Calculated properties

compound	symmetry	system	theory	remark	γ_surf [J m⁻²]
Ca2AlSi (calcium aluminum silicide)	Amm2	(010) facet, 19.9 Å film	PET-OMat-S (machine-learned potential)	-	0.8
rock-salt GaTe	Fm-3m	(110) surface, 10.2 Å film	DFT-HSE06	doubtful: it includes the strain energy of another functional's geometry	0.4